{"formula": "V_O–H complex near the Al2SiO5/GaN(0001) interface", "case": "depth 0.8 Å in a-Al2SiO5 from interface 1 with the Ga face (0001) of GaN", "xc": "HSE06 hybrid DFT", "remark": "one site in one model; not checked against measurements", "E_bind(H) referenced to H interstitial 2.8 Å deep in a-Al2SiO5, E_F = E_C of GaN, positive for binding [eV]": 0.68}